Simulation summary

Bi3V3N8 in #6, +1.2% uniaxial strain along [100] | SevenNet-0 (machine-learned potential) (remark: doubtful: it relaxed to a cell whose proportions differ from the given one's by over 8%) | total energy per atom referenced to zero strain: 0.172 meV atom⁻¹ | uniaxial tensile stress (negative in compression): 0.254 GPa
Mg5CuO6 in #12 | SevenNet-0 (machine-learned potential) | average volume per atom: 10 Å³ per atom
MoSe2, 2D form, +3% biaxial strain in its plane | revPBE | total energy per atom referenced to zero strain: 21.42 meV atom⁻¹ | mean in-plane 2D stress (positive = tensile): 3.469 N/m
CoPtPdNi in #65 | EAM (force field) | bulk modulus: 208 GPa